We ran r²SCAN on the (1 0 1) facet of Zr6CON [P42nm, #102] (Zr-terminated, with N, Zr, Zr and C beneath) and found that its work function is 3.07 eV.
We ran HSE06 on the (0 0 1) facet of Y5GaS9 [P-1, #2] (S-terminated, with S and Y beneath, from the bulk band edges) and found that its electron affinity (EA) is 3.53 eV.
We ran r²SCAN on the (2 0 -1) facet of Mg5Zn2 [C2/c, #15] (MgZn-terminated, with Mg beneath) and found that its surface energy per unit area is 0.77 J m⁻².
When a self-trapped electron in Y2ZnSe4 [Fd-3m, #227] is calculated with r2SCAN+rVV10 (remark: no self-trapped carrier was found), the polaron stabilization energy is 0.00 eV.
When the (1 0 0) facet of Zn4P6N12S [I-43m, #217] (terminated by half a plane of P, with 2 Zn beneath) is calculated with r²SCAN, the calculated surface bandgap E_g is 1.23 eV.
We ran r²SCAN on the (10-10) facet of VSe [P63/mmc, #194] (Se-terminated, with 2 V beneath) and found that its on-site magnetic moment μ of the outermost V atoms is 2.34 Bohr magnetons.
When a Sb vacancy (V_Sb) in K3Au3Sb2 [R-3m, #166] is calculated with HSE06, the ε(+1/0) − E_v is 1.38 eV and the E_c − ε(+1/0) is 0.01 eV.
When As on Al's site in In3AlAs4 [P-43m] (in the growth that favours it most) is calculated with r2SCAN+rVV10 with HSE06 band edges, the ΔH_f (E_F = E_VBM + E_g/2) is 1.26 eV.